First-principles data

At the HSE12s level, YScPd2 (Immm) shows a density of electronic states g(E) within roughly 0.4 eV on either side of the Fermi level of 0.530 states/eV per atom.
According to DFT-PBEsol, Mg substituting for Cd (MgCd) in BaPt2Cd4 (P42/mnm, tetragonal) (1-in-16 replacement) has a density of electronic states g(E) within roughly 0.4 eV on either side of the Fermi level of 0.349 states/eV per atom.
According to DFT-r2SCAN, Hf substituting for Sc in Sc3Ir2Ga3 (P31m) (1 in 9) has a substitutional energy of 0.04 eV.
At the MACE-MPA-0+D3(BJ) (machine-learned potential) level, ZrTi3Ni4Ge4 (P-43m, cubic) shows a polycrystalline transverse sound velocity of 3.254 km s⁻¹ and a Debye temperature derived from elastic moduli of 437.7 K.
According to DFT-r2SCAN, Mo substituting for vanadium (Mo_V) in VPtGa (Cmcm, orthorhombic) (1-in-8 replacement) has a lattice parameter a of 4.353 Å, a unit-cell edge length b of 7.602 Å, a c lattice constant of 5.379 Å, an avg. dopant–NN distance (14 neighbors) of 2.837 Å and a per-atom volume change ΔV/V0 of 0.395 %.
According to DFT-r2SCAN, Zn substituting for Mg in Mg2AgAlS4 (I-42m) (1 in 10) has a lattice parameter a of 5.702 Å, a c lattice constant of 10.73 Å, an avg. dopant–NN distance (4 neighbors) of 2.356 Å and a per-atom volume change ΔV/V0 of -0.746 %.
According to DFT-r2SCAN, the (11-20) surface of BaYPd2Ga2 (P-3m1) (6.8 Å film) has a specific surface energy of 1.02 J m-2.
According to DFT-r2SCAN, a neutral Sb vacancy (VSb) (site 3 of 3) in ordered CoAs0.25Sb0.75 (Pmm2, orthorhombic) (supercell of 32 atoms) has a density of electronic states g(E) within roughly 0.4 eV on either side of the Fermi level of 0.715 states/eV per atom.